Calculated properties

| crystal | symmetry | method | remark | result |
|---|---|---|---|---|
| Zr4MoW3Si4 | C2/m | r2SCAN | - | avg. distance from Mo to its 8 NNs 2.688 Å; avg. distance from W to its 8 NNs 2.676 Å |
| Fe9Mo3Co2 | Amm2 | r2SCAN | doubtful | avg. distance from Mo to its 8 NNs 2.535 Å |
| ZrMoTiSe3Te3 | Cm | r²SCAN+rVV10 | - | avg. distance from Mo to its 8 NNs 2.832 Å; avg. distance from Zr to its 8 NNs 2.948 Å |
| Mo2TiSe3Te3 | Cm | r²SCAN+rVV10 | - | avg. distance from Mo to its 8 NNs 2.704 Å |